Computed values

Compound, Space group, System, expt., Functional, Remark, εs
K3Cl2I, P-6m2, at 6 GPa, -, LDA, -, 4.4
wurtzite AlSb, -, "(0001)-plane biaxial strain: +2.4%, cell clamped out of plane", unstrained AlSb (F-43m): static permittivity = 11 (300 K), PBE, doubtful, 14.0